the reaction Co(CO)3(NO)* → Co(CO)2(NO)* + CO* on Si-terminated CoSi2(111) precovered with 8.1 H per nm², 1.12 nm² cell / rev-vdW-DF2 (remark: counts from the reactant's rearranged layer; the top may be too high, as its layer is in a higher form than the reactant's) / d$_{TS}$(Co-C), breaking bond 2.50 Å / abs(ν$_{imag}$) at the TS, rigid slab 100 cm^-1 / Bader charge on the adsorbate in the transition state (net) -0.95 e / zero-point vibrational energy correction to the forward reaction barrier -0.05 eV